Compound	System	Functional	Remark	Result
α-cristobalite SiO2(101) with 4.9 single silanols per nm²	band of the rock of CH3 bonded to N (mixed with the antisymmetric deformation of CH3 bonded to N; the highest in wavenumber of 3 such; 2 modes per cell) at the reacting site after the step O-H* + HfCp(NMe2)3 → O-Hf(C5H5)(NMe2)2* + HNMe2, 1.6 nm² cell	r2SCAN+rVV10	not checked against measurements; the product may have lower forms	infrared intensity (per cell, field normal to the surface) 2.1 km/mol
pristine Si(001)(2×1)	band of the umbrella of SiH3 bonded to Ge (one mode per cell) at the reacting site after the step SiH4(g) → SiH3* + H* (at neighbouring atoms of two dimers in one row (bare Ge and bare Ge)), 2.4 nm² supercell	DFT-PBEsol	not checked against measurements; the product may have lower forms; rough, from few k-points	infrared intensity (per cell, summed over both in-plane directions) 89 km/mol
β-Si3N4(0001) (NH2: 6.0 nm⁻², NH: 6.0 nm⁻²)	band of the N-H stretch of hydrogen-bonded NH2 bonded to two Si (the higher in wavenumber of 2 such; one mode per cell) at the reacting site before the step N-MoF5* + N2H4 → N-MoF4(NHNH2)* + HF (earlier: MoF6 binds at N-H and loses F as HF; one surface proton had also moved), 1.5 nm² supercell	rev-vdW-DF2	not checked against measurements	infrared intensity (per cell, field normal to the surface) 140 km/mol